DFT results

According to PBEsol on r²SCAN+rVV10 geometries, a wurtzite Al$_{0.67}$Sc$_{0.33}$N(0001) thin-film capacitor with its top and bottom Pt(111) electrodes shorted together (8 cation planes thick, ordered alloy with zigzag chains of the rarer cation, fcc Pt strained to fit the film, abrupt single-domain model, with 1/3 H added for each outermost cation at its top interface, at the top electrode) (remark: the same calculation in r2SCAN+rVV10 missed its lab check; includes any change in the interface's bonding) has a change in the electron barrier on polarization switching (pointing away from the electrode minus toward it) of -0.11 eV.

According to RPBE on r²SCAN+rVV10 geometries, a shorted capacitor of tetragonal (P4mm) BaTiO3 (001) between Pt(001) electrodes (17 cation planes thick, ending in TiO2, at -3% biaxial strain, fcc Pt strained to fit the film, abrupt single-domain model) (remark: the same calculation in r2SCAN+rVV10 missed its lab check; a band edge is near the Fermi level in r2SCAN+rVV10, so carriers may spill into the film; includes any change in the interface's bonding) has a change in the electron barrier on polarization switching (pointing away from the electrode minus toward it) of 0.61 eV.

According to LDA on r²SCAN+rVV10 geometries, a shorted FeCAP made of (111)-oriented Pca21 ZrO$_2$ and (0001)-oriented, nitrogen-terminated WN electrodes (monodomain ferroelectric 6 cation layers thick, NiAs-phase WN strained to be commensurate with it, sharp interfaces, zero of polarization at cubic fluorite) (remark: the same calculation in r2SCAN+rVV10 missed its lab check; an electrode reconstructed; includes any change in the interface's bonding) has a change in the electron barrier on polarization switching (pointing away from the electrode minus toward it) of 0.79 eV.

According to LDA on r²SCAN+rVV10 geometries, a shorted MFM stack of CoAl(110)/o-Hf$_{0.5}$Zr$_{0.5}$O$_2$(001) (Pca21)/CoAl(110) (8 cation layers thick, ordered alloy, CsCl-type CoAl strained to match the film, abrupt interfaces, single domain, polarization relative to cubic fluorite) (remark: the same calculation in r2SCAN+rVV10 missed its lab check; the electrode is strained by up to 6.9%; sensitive to spin; includes any change in the interface's bonding) has a change in the electron barrier on polarization switching (pointing away from the electrode minus toward it) of -0.76 eV.

According to spin-polarized r²SCAN+rVV10 on geometries relaxed without spin, a shorted capacitor of tetragonal (P4mm) BaTiO3 (001) between SrO-ended SrRuO3(001) electrodes (17 cation planes thick, ending in TiO2, cubic perovskite SrRuO3 strained to fit the film, abrupt single-domain model) (remark: the same calculation in r2SCAN+rVV10 missed its lab check; includes any change in the interface's bonding) has a change in the electron barrier on polarization switching (pointing away from the electrode minus toward it) of 0.72 eV.

According to r²SCAN+rVV10, the short-circuited ZrN(111)/wz-Al$_{0.67}$Sc$_{0.33}$N(0001)/ZrN(111) heterostructure with each electrode terminated by its Zr plane (8 cation layers, ordered alloy whose minority cations form zigzag chains, rocksalt ZrN pseudomorphic to the film, single ferroelectric domain, abrupt junctions) (remark: this method missed its lab check; includes any change in the interface's bonding) has a change in the electron barrier on polarization switching (pointing away from the electrode minus toward it) of 0.44 eV, a change in the electron barrier on polarization switching (pointing away from the electrode minus toward it, scaled to a thick film) of 0.45 eV and an effective screening length of 0.019 Å.

According to r²SCAN+rVV10, a wurtzite AlN(0001) thin-film capacitor with its top and bottom Cu(110) electrodes shorted together (idealized single-domain stack with sharp interfaces, film of 8 cation planes, its in-plane lattice imposed on cubic close-packed Cu) (remark: this method missed its lab check; includes any change in the interface's bonding) has a change in the electron barrier on polarization switching (pointing away from the electrode minus toward it) of 1.19 eV, a change in the electron barrier on polarization switching (pointing away from the electrode minus toward it, scaled to a thick film) of 1.25 eV and an effective screening length of 0.041 Å.

According to RPBE on r²SCAN+rVV10 geometries, a shorted metal-ferroelectric-metal structure of Pca2_1 HfO$_2$(111) with Ru(0001) as top and bottom electrodes (6 cation layers, hexagonal close-packed Ru strained into lattice match with the film, sharp-interface monodomain model, P relative to Fm-3m fluorite) (remark: the same calculation in r2SCAN+rVV10 missed its lab check; includes any change in the interface's bonding) has a change in the electron barrier on polarization switching (pointing away from the electrode minus toward it) of -0.19 eV.